With TASK, we obtain for V_O near the a-HfO2/1L-WSe2 interface (4.2 Å into the amorphous HfO2 from interface 2, at a site bonded to 3 Hf) (remark: one site in one model; one charge is only metastable; not converged with the cell's size; the same calculation in HSE06 missed its lab check) a trap level E_t(+1/0) measured from E_V of the WSe2 monolayer of 1.51 eV.
Calculations on an O dangling bond (backed by one Al) near the interface of amorphous Al2O3 on monolayer WSe2 (1.2 Å into the amorphous Al2O3 from interface 2) with HISS (remark: one site in one model; one charge is only metastable; the defect moves or rebonds away from this site; not converged with the cell's size; the same calculation in HSE06 missed its lab check) yield a trap level E_t(+1/-1) measured from E_V of the WSe2 monolayer of -1.04 eV.
With HSE06+D3(BJ), we obtain for a Se vacancy near the interface of h-BN on monolayer WSe2 (1.6 Å into the monolayer WSe2 from interface 2, at a site bonded to 3 W) (remark: one site in one model; not converged with the cell's size; this method missed its lab check) a trap level E_t(0/-1) measured from E_V of the WSe2 monolayer of 1.26 eV, a transition level below conduction band of monolayer WSe2 (0/-1) of 0.49 eV, a transition level above valence band of h-BN (0/-1) of 2.76 eV and a transition level below conduction band of h-BN (0/-1) of 2.77 eV.